Relaxed structures from a DFT study of In on Al's site near the interface of amorphous Al2O3 on amorphous InGa3Zn2O8

They can include metastable forms and reference structures, such as a clean host or a free molecule. Learned potentials proposed many of the starting structures, and made any amorphous part.

A periodic cell (Al51Ga30In11O158Zn20), relaxed in HSE06:
270
Lattice="11 0 0 0 11 0 0 0 25.3497" pbc="T T T"
O 7.884 9.366 0.218
Ga 8.349 3.946 0.251
O 0.299 9.984 0.278
In 2.582 3.897 0.473
Zn 7.484 0.279 0.644
Zn 3.603 0.712 0.688
O 5.678 7.203 0.716
Ga 9.613 9.131 0.936
Ga 5.58 5.271 0.956
Ga 3.449 7.35 0.991
O 9.083 5.491 1.078
O 5.824 3.192 1.195
O 3.744 5.486 1.197
O 1.566 7.858 1.238
In 0.105 6.283 1.424
O 8.966 2.867 1.606
O 3.024 2.31 1.727
Zn 10.92 2.927 1.697
O 0.363 1.038 1.774
O 3.308 10.171 1.767
Zn 1.451 9.806 1.907
O 8.997 10.561 2.148
O 6.298 0.36 2.195
O 0.744 4.485 2.425
O 9.886 7.838 2.36
Ga 6.067 2.105 2.617
Zn 8.343 6.403 2.731
O 3.986 7.85 2.746
O 6.057 5.523 2.791
O 7.297 8.005 3.114
Ga 10.289 0.416 3.152
Zn 8.715 3.647 3.321
Ga 5.659 7.302 3.318
Ga 2.859 2.031 3.505
Ga 3.886 9.899 3.463
In 7.316 10.017 3.465
O 0.384 9.887 3.623
O 0.952 6.756 3.837
O 4.683 2.565 3.871
Zn 4.8 4.603 3.895
O 7.289 2.442 3.961
Ga 10.727 8.131 3.991
Ga 1.294 4.832 4.13
O 2.907 0.37 4.18
Zn 2.824 7.158 4.246
O 10.003 1.879 4.292
O 8.72 5.248 4.294
O 5.453 9.767 4.398
O 1.798 2.967 4.632
O 3.127 5.246 4.66
O 2.978 8.918 5.008
O 8.646 10.687 4.96
O 5.174 7.223 5.144
Zn 1.632 10.348 5.141
Ga 8.315 1.522 5.238
Ga 5.506 2.475 5.571
O 5.919 4.282 5.619
O 10.061 8.037 5.663
Zn 10.702 2.938 5.897
O 0.546 4.722 5.854
Ga 4.633 8.847 5.96
O 6.658 1.173 6.146
In 7.812 5.003 6.198
Zn 4.805 5.877 6.415
O 8.761 2.869 6.515
In 2.454 3.856 6.558
Zn 10.755 6.349 6.629
In 9.125 9.587 6.722
O 0.599 10.303 6.717
O 4.075 2.456 6.752
O 4.549 10.436 6.985
O 7.108 9.182 7.243
Ga 6.312 10.819 7.392
O 0.959 2.485 7.471
O 9.183 5.729 7.475
O 1.337 7.072 7.503
O 3.636 5.097 7.744
O 6.31 6.016 7.66
Zn 1.497 0.613 7.788
O 4.231 8.043 7.77
Ga 0.865 8.762 7.803
O 8.875 0.271 8.103
Ga 4.452 1.92 8.46
In 8.04 2.222 8.499
O 10.12 8.849 8.485
O 6.129 1.162 8.716
Zn 2.883 6.705 8.722
Ga 3.871 9.777 8.655
In 6.18 7.824 8.78
O 3.157 0.731 8.879
Ga 5.442 4.837 8.946
O 2.056 9.513 8.933
O 7.116 3.993 9.071
Ga 0.368 2.744 9.243
Zn 8.768 5.135 9.246
O 9.648 3.223 9.547
O 5.483 9.698 9.627
O 0.266 0.876 9.717
O 4.484 3.301 9.659
Ga 9.596 10.957 9.814
O 1.604 3.959 9.861
Ga 9.497 7.912 9.929
O 4.85 6.301 9.967
O 7.781 7.307 9.975
Zn 1.95 0.045 10.371
O 10.066 6.239 10.371
Zn 6.292 0.242 10.578
O 8.216 1.022 10.579
O 2.111 6.907 10.656
Ga 3.079 3.346 10.839
O 9.778 9.481 10.995
In 0.724 5.401 11.207
O 2.991 9.793 11.357
O 2.444 1.746 11.518
In 9.152 2.607 11.691
Zn 7.83 6.312 11.751
Ga 4.424 6.366 11.769
Ga 2.197 8.28 11.915
O 3.561 4.661 12.05
O 5.319 1.013 12.081
O 10.977 3.549 12.067
O 8.181 4.452 12.146
O 6.067 6.909 12.414
Zn 3.682 0.137 12.558
O 10.291 1.067 12.82
Ga 1.07 1.531 12.795
Ga 9.845 9.104 12.846
O 3.495 7.466 12.993
O 8.49 7.845 12.968
O 0.618 8.327 12.995
O 0.649 5.648 13.303
Ga 6.19 1.849 13.425
O 1.963 0.052 13.516
Ga 6.731 8.238 13.545
O 8.031 2.097 13.622
O 5.996 3.657 13.695
Al 0.14 4.061 13.837
Zn 4.124 4.128 13.779
Al 7.824 4.083 13.835
O 6.559 10.03 13.796
O 1.364 2.794 14.037
Al 0.702 7.067 14.279
O 9.705 10.025 14.431
Ga 9.442 0.945 14.578
O 9.528 4.017 14.592
O 7.502 5.594 14.807
Al 3.748 7.503 14.836
O 4.204 5.703 15.018
O 5.52 1.352 15.131
O 5.783 7.606 15.099
O 3.394 9.31 15.091
Al 2.023 10.469 15.151
O 2.095 6.816 15.266
O 10.333 7.284 15.332
Al 6.485 10.836 15.331
O 3.308 3.431 15.514
Al 5.878 5.784 15.625
Al 8.774 6.496 15.742
Al 1.497 2.511 15.81
Al 2.534 5.134 15.837
O 8.077 0.373 15.916
O 10.561 1.907 15.875
O 0.828 4.299 15.865
Al 9.961 9 15.926
O 2.319 0.953 16.041
O 0.688 9.651 16.034
O 8.288 8.221 16.095
Al 4.807 2.692 16.175
Al 9.86 3.568 16.371
O 5.841 4.12 16.484
O 5.764 9.795 16.53
Al 6.619 8.208 16.74
Al 4.096 9.358 16.738
O 8.161 2.875 16.943
O 9.056 5.185 16.936
O 4.077 7.641 16.979
O 6.739 6.364 17.168
Al 7.371 4.417 17.344
Al 8.035 1.216 17.479
O 2.614 5.321 17.573
O 2.925 10.187 17.632
O 4.372 1.934 17.667
O 1.615 2.573 17.741
Al 1.174 9.618 17.768
Al 2.741 1.019 17.905
Al 2.917 6.98 18.123
O 10.265 9.139 18.132
O 10.409 3.494 18.197
O 1.447 7.944 18.223
O 6.615 0.619 18.337
Al 1.291 4.334 18.34
O 9.448 0.845 18.474
Al 0.011 1.816 18.509
O 6.91 8.517 18.469
O 0.971 0.22 18.56
O 0.231 5.713 18.765
Al 9.527 5.065 18.938
Al 7.316 6.816 18.928
O 9.067 6.863 19.021
Al 10.81 7.46 18.972
O 7.567 4.755 19.066
Al 5.201 1.546 19.213
Al 6.445 10.036 19.389
Al 9.548 10.29 19.356
O 4.773 9.334 19.6
O 3.426 0.937 19.667
O 3.572 6.795 19.724
O 2.126 4.192 19.973
O 6.04 6.412 20.088
O 0.59 1.918 20.21
O 6.025 2.857 20.181
O 8.044 10.116 20.211
Al 1.097 0.171 20.455
Al 6.182 4.663 20.517
O 5.709 0.405 20.585
Al 4.989 7.827 20.598
O 2.18 9.738 20.583
O 9.7 4.795 20.703
O 0.189 7.569 20.698
Al 3.87 10.466 20.66
Al 3.046 5.504 20.772
O 10.529 10.389 20.781
Al 1.508 3.024 21.156
O 4.456 4.623 21.406
Al 0.105 5.844 21.437
Al 6.62 1.66 21.54
Al 1.788 8.175 21.532
O 6.358 8.594 21.523
O 1.877 6.295 21.815
O 8.32 2.254 21.863
O 3.685 8.191 21.866
Al 7.682 9.613 21.884
Al 8.79 4.016 21.978
O 7.222 4.85 22.024
O 0.561 4.082 22.12
O 1.12 0.442 22.252
O 2.81 2.469 22.258
O 3.983 10.922 22.486
Al 10.725 10.253 22.598
Al 4.246 3.412 22.678
O 9.188 9.136 22.739
O 7.074 0.12 22.757
O 5.718 2.458 22.865
O 10.106 6.105 22.921
Al 2.58 0.851 23.038
O 0.904 8.877 23.054
Al 6.685 5.79 23.433
O 5.115 6.411 23.449
Al 8.716 1.702 23.541
Al 4.298 7.916 23.468
Al 5.443 10.795 23.516
Al 9.404 7.559 23.576
O 9.161 3.587 23.792
O 10.091 0.621 23.893
In 0.082 4.432 24.02
O 7.716 7.135 23.98
O 5.485 9.133 24.115
O 4.138 3.499 24.441
O 2.983 8.044 24.64
O 2.169 0.645 24.699
Al 5.765 2.567 24.774
O 6.74 4.644 24.849
Al 1.152 8.454 24.81
O 5.182 0.841 24.914
O 7.567 1.906 24.874
O 10.375 7.782 25.044
Al 6.689 8.192 25.026
Al 0.476 0.859 25.248
O 0.644 2.745 25.18
O 1.289 5.465 25.222

A periodic cell (Al51Ga30In11O158Zn20, charge -1, net moment 1 μB), relaxed in HSE06:
270
Lattice="11 0 0 0 11 0 0 0 25.3497" pbc="T T T"
Ga 8.346 3.945 0.239
O 7.89 9.366 0.202
O 0.306 9.979 0.258
In 2.574 3.896 0.475
Zn 7.522 0.291 0.654
Zn 3.604 0.711 0.688
O 5.658 7.194 0.674
Ga 9.616 9.13 0.927
Ga 5.575 5.266 0.951
Ga 3.459 7.351 0.985
O 9.092 5.49 1.053
O 5.816 3.196 1.183
O 3.74 5.484 1.191
O 1.571 7.86 1.231
In 0.116 6.281 1.435
O 8.965 2.865 1.588
O 3.024 2.307 1.721
Zn 10.917 2.913 1.701
O 0.363 1.023 1.77
O 3.312 10.159 1.75
Zn 1.449 9.814 1.901
O 9 10.57 2.122
O 6.297 0.363 2.177
O 9.885 7.841 2.35
O 0.765 4.47 2.406
Ga 6.065 2.107 2.609
Zn 8.341 6.407 2.705
O 3.995 7.847 2.74
O 6.057 5.529 2.779
O 7.289 8.014 3.066
Ga 10.282 0.41 3.159
Zn 8.733 3.642 3.315
Ga 5.664 7.302 3.331
Ga 2.86 2.03 3.502
Ga 3.888 9.893 3.451
In 7.314 10.023 3.455
O 0.385 9.883 3.619
O 0.945 6.749 3.801
O 7.294 2.451 3.938
O 4.683 2.563 3.864
Zn 4.801 4.603 3.888
Ga 10.723 8.127 3.986
Ga 1.301 4.823 4.121
O 2.905 0.362 4.161
Zn 2.814 7.159 4.229
O 10.003 1.904 4.267
O 8.727 5.262 4.265
O 5.454 9.764 4.388
O 1.802 2.969 4.629
O 3.128 5.257 4.645
O 8.672 10.699 4.921
O 2.983 8.911 4.999
O 5.2 7.225 5.149
Zn 1.637 10.341 5.14
Ga 8.314 1.533 5.221
Ga 5.497 2.478 5.573
O 5.917 4.284 5.604
O 10.069 8.038 5.663
O 0.546 4.734 5.841
Zn 10.698 2.947 5.896
Ga 4.639 8.847 5.957
O 6.656 1.165 6.116
In 7.823 5.016 6.172
Zn 4.819 5.87 6.412
O 8.749 2.89 6.492
In 2.449 3.865 6.568
Zn 10.762 6.354 6.633
In 9.131 9.6 6.708
O 0.621 10.303 6.728
O 4.068 2.453 6.753
O 4.551 10.44 6.982
O 7.111 9.182 7.23
Ga 6.321 10.825 7.377
O 0.949 2.499 7.467
O 9.184 5.741 7.471
O 1.326 7.076 7.539
O 3.649 5.102 7.746
O 6.326 6.009 7.659
Zn 1.509 0.64 7.773
O 4.24 8.045 7.758
Ga 0.869 8.775 7.83
O 8.867 0.286 8.077
Ga 4.451 1.919 8.463
In 8.034 2.237 8.477
O 10.118 8.898 8.514
O 6.129 1.161 8.707
Zn 2.908 6.722 8.711
Ga 3.879 9.778 8.654
In 6.195 7.825 8.771
O 3.153 0.73 8.891
Ga 5.451 4.838 8.951
O 2.074 9.487 8.97
O 7.119 3.998 9.125
Ga 0.363 2.748 9.246
Zn 8.771 5.143 9.238
O 9.639 3.225 9.536
O 5.479 9.686 9.638
O 0.264 0.878 9.721
O 4.49 3.299 9.666
O 1.618 3.965 9.846
Ga 9.601 10.933 9.782
Ga 9.502 7.92 9.942
O 4.856 6.311 9.96
O 7.788 7.303 9.985
Zn 1.935 0.043 10.374
O 10.088 6.247 10.358
Zn 6.298 0.231 10.572
O 8.216 0.992 10.577
O 2.171 6.921 10.688
Ga 3.085 3.353 10.837
O 9.786 9.479 11.021
In 0.76 5.427 11.166
O 2.978 9.823 11.397
O 2.447 1.772 11.559
In 9.12 2.586 11.656
Zn 7.816 6.304 11.75
Ga 4.398 6.388 11.753
Ga 2.202 8.304 11.946
O 10.972 3.533 11.98
O 5.326 1.023 12.079
O 3.546 4.677 12.053
O 8.219 4.455 12.178
O 6.054 6.905 12.415
Zn 3.674 0.183 12.562
Ga 1.074 1.571 12.833
O 10.291 1.115 12.863
Ga 9.839 9.092 12.861
O 3.498 7.477 13.017
O 8.487 7.829 12.989
O 0.623 8.325 13.024
O 0.601 5.642 13.287
Ga 6.187 1.857 13.425
O 1.96 0.097 13.547
Ga 6.724 8.234 13.541
O 8.026 2.11 13.644
O 5.996 3.666 13.697
Al 0.038 4.051 13.685
Zn 4.128 4.149 13.774
O 6.563 10.026 13.797
Al 7.825 4.073 13.853
O 1.277 2.873 14.091
Al 0.697 7.047 14.285
O 9.707 10.022 14.444
Ga 9.443 0.947 14.597
O 9.549 4.026 14.618
O 7.508 5.585 14.821
Al 3.745 7.5 14.852
O 4.214 5.704 15.034
O 5.518 1.352 15.13
O 5.79 7.604 15.105
O 3.381 9.31 15.099
Al 2.017 10.478 15.167
O 2.091 6.777 15.265
O 10.337 7.275 15.35
Al 6.487 10.837 15.327
O 3.306 3.427 15.504
Al 5.885 5.782 15.633
Al 8.776 6.49 15.755
O 8.076 0.369 15.922
O 10.556 1.902 15.911
Al 1.46 2.514 15.855
Al 2.567 5.123 15.876
Al 9.964 8.995 15.94
O 0.687 9.653 16.047
O 2.31 0.965 16.051
O 8.29 8.214 16.108
Al 4.802 2.688 16.175
O 0.87 4.285 16.152
Al 9.872 3.565 16.406
O 5.839 4.114 16.489
O 5.765 9.797 16.526
Al 6.617 8.208 16.742
Al 4.097 9.371 16.738
O 8.152 2.866 16.945
O 9.046 5.176 16.948
O 4.082 7.654 16.977
O 6.734 6.362 17.176
Al 7.367 4.405 17.353
Al 8.035 1.209 17.488
O 2.7 5.33 17.605
O 2.923 10.194 17.633
O 4.371 1.931 17.668
O 1.609 2.526 17.797
Al 1.176 9.615 17.779
Al 2.738 1.019 17.921
Al 2.938 6.993 18.136
O 10.262 9.122 18.128
O 10.371 3.467 18.236
Al 1.266 4.348 18.218
O 1.459 7.945 18.226
O 6.613 0.608 18.34
O 9.443 0.829 18.485
Al 0.005 1.807 18.545
O 6.909 8.515 18.471
O 0.956 0.196 18.589
O 0.211 5.719 18.681
Al 9.529 5.059 18.94
Al 7.312 6.814 18.933
O 9.059 6.858 19.038
Al 10.811 7.445 18.959
O 7.56 4.749 19.074
Al 5.201 1.535 19.213
Al 6.445 10.028 19.402
Al 9.553 10.274 19.358
O 4.77 9.33 19.598
O 3.435 0.927 19.672
O 3.572 6.814 19.744
O 2.071 4.217 19.938
O 6.035 6.41 20.09
O 0.573 1.894 20.247
O 6.025 2.848 20.173
O 8.048 10.11 20.214
Al 1.087 0.152 20.474
Al 6.176 4.657 20.509
O 5.715 0.397 20.589
Al 4.987 7.825 20.605
O 2.178 9.728 20.582
O 9.718 4.793 20.703
Al 3.029 5.492 20.746
O 0.206 7.539 20.684
Al 3.867 10.453 20.666
O 10.524 10.362 20.792
Al 1.498 3.042 21.131
O 4.441 4.604 21.375
Al 6.618 1.661 21.534
Al 0.12 5.834 21.453
Al 1.796 8.164 21.531
O 6.363 8.6 21.51
O 1.894 6.29 21.825
O 8.318 2.251 21.85
O 3.689 8.217 21.87
Al 7.685 9.614 21.886
Al 8.791 4.013 21.968
O 7.222 4.845 22.013
O 0.573 4.086 22.134
O 2.799 2.465 22.235
O 1.12 0.409 22.269
O 3.983 10.929 22.484
Al 10.723 10.235 22.61
Al 4.233 3.409 22.664
O 9.185 9.127 22.745
O 7.079 0.123 22.758
O 5.712 2.462 22.853
O 10.104 6.101 22.921
Al 2.578 0.857 23.035
O 0.899 8.851 23.049
Al 6.682 5.786 23.421
O 5.112 6.405 23.397
Al 8.707 1.694 23.53
Al 4.301 7.912 23.465
Al 5.442 10.798 23.514
Al 9.402 7.551 23.58
O 9.157 3.581 23.777
O 10.082 0.616 23.89
In 0.07 4.428 24.031
O 7.711 7.13 23.973
O 5.489 9.133 24.103
O 4.125 3.5 24.426
O 2.986 8.037 24.632
O 2.171 0.656 24.697
Al 5.757 2.57 24.764
O 6.734 4.641 24.835
Al 1.155 8.441 24.807
O 5.17 0.849 24.9
O 7.56 1.907 24.863
O 10.376 7.778 25.042
Al 6.691 8.195 25.021
Al 0.476 0.856 25.245
O 0.635 2.74 25.178
O 1.288 5.469 25.214
